Computed values

| Crystal | Space group | Functional | Enthalpy of formation [eV atom⁻¹] |
|---|---|---|---|
| Nb3AlC2 | P63/mmc | r2SCAN | -0.64 |